| compound | space group | theory | free-carrier plasma frequency [eV] | root-mean-square Fermi velocity [×10⁵ m/s] | λ × ρ0 [×10⁻¹⁶ Ω m²] |
|---|---|---|---|---|---|
| Nb3Mn | Fm-3m | r2SCAN meta-GGA | 5.09 | 4.10 | 8.61 |